Simulation summary

crystal & symmetry & case & functional & remark & result \\
\hline
dimer-reconstructed Si(100)-(2×1) surface with each dimer atom capped by one Br & - & etch step (*Si)2SiBr2 + F(g) → (*Si)SiBr2F + *Si• (F• breaking the Si-Si back bond; once the site has reacted with 1 Br2), 1.18 nm² cell & rev-vdW-DF2//r2SCAN+rVV10 & not checked against measurements; includes the strain of a crowded layer; one ligand starts as a bridge to another atom; other bonds change too & reaction energy from the separated reactants to the product, at the best site found -4.73 eV \\
transfer of one hydrogen atom from CH$_3$OH* to the surface, leaving CH$_3$O*, on Rh(111) initially covered with 1.9 Cp rings/nm² & - & 1.57 nm² cell & RPBE//rev-vdW-DF2 & any barrier to entering the layer is left out & saddle-point energy with respect to the gaseous reactant 0.94 eV \\
AlOs & Pm$\bar{3}$m, cubic & substitutional indium on the osmium site (In$_{\mathrm{Os}}$), rich limits set by the pure elements or spontaneous vacancies, ignoring other compounds & RPBE on r2SCAN geometries & not checked against measurements & solution energy of In under Os-rich conditions, relative to bulk In 1.34 eV; solution energy of In under Al-rich conditions, relative to bulk In 0.62 eV \\
cubic boron monoarsenide & - & substitutional manganese on the boron site (Mn$_{\mathrm{B}}$) & DFT-HSE06 & less sure for a partly filled d or f shell; this method missed its lab check & (+1/0) thermodynamic transition level above the valence band edge 0.17 eV; (+1/0) thermodynamic transition level below the conduction band edge 1.66 eV; (0/-1) thermodynamic transition level above the valence band edge 0.70 eV; (0/-1) thermodynamic transition level below the conduction band edge 1.12 eV \\
clean rutile TiO$_2$(110) surface & - & reaction Ti(SCH3)* + CH3SH(g) → Ti(SCH3)2* + H* (on O) at a top Ti atom (originally bonded to 5 O), 1.15 nm² cell & ωB97M-V//r2SCAN+rVV10 & not checked against measurements; a state may be metastable; sensitive to the slab's thickness & reaction energy of the ligand's uptake -0.28 eV \\
gaseous SnF(hmds)⁻ & - & doublet, anion of: (bis(trimethylsilyl)amido)fluorotin & ωB97X-D3(BJ) & - & Sn-F internuclear distance 2.040 Å; Sn-N internuclear distance 2.176 Å; F-Sn-N bond angle 92 ° \\
diamond(100)-(2×1), with one H on each dimer atom & - & etch step (*C)2(*CH)CH + CH3(g) → (*C)2(*CH)C• + CH4(g) (CH3• taking H), 1.01 nm² cell & transition-state theory on rev-vdW-DF2//r2SCAN+rVV10 & r2SCAN+rVV10 missed its lab check on barriers; semilocal DFT tends to lower or remove radicals' barriers & common logarithm of the rate in s⁻¹ per empty site for crossing the barrier from the gas at 1 Torr and 25 °C 1.2; common logarithm of the rate in s⁻¹ per empty site for crossing the barrier from the gas at 1 Torr and 250 °C 2.3; common logarithm of the rate in s⁻¹ per empty site for crossing the barrier from the gas at 1 Torr and 600 °C 3.0; log10 of the rate constant in s⁻¹ for reaction from the adsorbed state at 25 °C 7.1 \\
surface reaction Al(C$_2$H$_5$)$_2$* + CuI* → Al(C$_2$H$_5$)$_2$I* + Cu* on an Al/Cu-terminated η2-CuAl(001) slab in the b < c < a axis setting & - & - & harmonic transition-state theory on rev-vdW-DF2 & this method missed its lab check on barriers & log10 of the forward rate coefficient in s⁻¹ per surface site at 200 °C, for unit coverages of the reactants 4.6; log10 of the forward rate coefficient in s⁻¹ per surface site at 300 °C, for unit coverages of the reactants 6.0; log10 of the forward rate coefficient in s⁻¹ per surface site at 400 °C, for unit coverages of the reactants 7.0; log10(k$_{rev}$/s⁻¹) at 300 °C, per site at unit coverages 8.3 \\
amorphous In-Ga oxide (In:Ga = 2:1) & - & In atom (bonded to 6 O; 3.89 Å from the defect) at an O vacancy (charge +2; the missing O was bonded to 2 In and 1 Ga; nearest metals In at 2.2 Å, In at 2.2 Å, Ga at 2.9 Å, In at 3.1 Å and Ga at 3.2 Å) & DFT-r2SCAN & such values missed their lab check, which had only other elements; a learned potential made the glass & QCC C_Q for In-115 -393 MHz; electric field gradient asymmetry parameter 0.43 \\
SiI adsorbed on silicon-terminated Mo$_3$Si(110) after deposition of 17.7 at./nm² of silicon & - & 1.35 nm² cell & rev-vdW-DF2 & the surface itself rearranges; the search may have missed a lower arrangement of the layer & adsorbate net charge from Bader charge analysis -0.02 e; work-function difference between the surface with and without the adsorbate 0.02 eV; upper end of the adsorbate's harmonic vibrational spectrum 360 cm⁻¹ \\
an intermediate of the gas-phase silylation PtCl2(CO)2 + SiHCl3 → Pt(SiCl3)Cl(CO)2 + HCl & - & singlet, whose only reacting bonds are the old Pt-Cl and the new Pt-Si & PBE0-D3(BJ)//ωB97X-D3(BJ) & not checked against measurements & enthalpy change from the free reactants at 298 K 32.4 kJ mol⁻¹ \\
bond scission of adsorbed Ir(CH$_2$CHCH$_2$) that gives Ir(CH$_2$CHCH)* and H* on iridium (100) & - & - & r2SCAN+rVV10//rev-vdW-DF2 & this method puts whole depositions too far uphill & reaction energy with each species adsorbed separately -0.39 eV \\
a-GaZnO (Ga:Zn = 1:1) & - & O atom (bonded to 1 Ga and 2 Zn at 1.81 to 1.97 Å), defect-free, quenched sample 3 & DFT-r2SCAN & such values missed their lab check; a learned potential made the glass; the sign means little, as η is near 1 & ¹⁷O quadrupolar coupling constant C_Q 5.27 MHz; electric field gradient asymmetry parameter 0.99 \\
a-InGaO (In:Ga = 1:5) & - & O atom (bonded to 3 Ga; 3.77 Å from the defect) at interstitial H (charge -1; as a hydroxyl; nearest metals In at 2.5 Å, Ga at 2.6 Å, Ga at 2.6 Å, In at 3.0 Å and Ga at 3.2 Å) & DFT-r2SCAN & not checked against measurements; a learned potential made the glass; metals trap two of the electrons, and in HSE06 such forms are almost never as stable as charge +1; without the cell's charged background, about 0.2 eV higher per unit of positive charge; with the core hole its sign may differ & O 1s binding energy shift in the initial-state approximation, relative to the O mean in the pristine film 0.16 eV; initial-state O 1s core-level binding energy shift relative to the same atom in the defect-free structure -0.10 eV \\
bond cleavage in MoF$_5$* forming MoF$_4$* + F* on Si-terminated tetragonal MoSi$_2$(112) after preadsorption of 14.5 F atoms nm⁻² & - & 1.24 nm² cell & RPBE//rev-vdW-DF2 & the layer has a lower arrangement that the search missed; the surface itself rearranges; counts from the reactant's rearranged layer; the top may be too high, as its layer is in a higher form than the reactant's; may include a further rebuilding of the surface; it binds differently on the clean surface & transition-state destabilization relative to the clean surface, both energies referenced to the gas (positive = less stable) 4.76 eV \\
amorphous HfO2 with 6.7 F per nm² & - & C atom (bonded to 3 H and C; one of 2 alike) of intact adsorbed ZnEt2, coverage 0.84 per nm² & HSE06 ΔSCF on r2SCAN+rVV10 geometries & its lab check passed, but had no case like this; one small patch, and a learned potential made the glass; the surface is metastable, as it has a lower form; a bond of the surface opens & C 1s binding energy (referenced to the vacuum level of the adsorbate-free surface, calibrated to one measured line) 289.98 eV \\